Q: What does rev-vdW-DF2 give for the band of the O-H stretch of hydrogen-bonded OH bonded to Si (the higher in wavenumber of 2 such; one mode per cell) at the reacting site before the step O-H* + SiMe3(NMe2) → O-SiMe3* + HNMe2 on α-quartz SiO2(0001) with 9.7 geminal silanols per nm² (1.4 nm² cell) (remark: not checked against measurements)?
A: The I_IR per cell (E ⊥ surface) is 0.0 km/mol.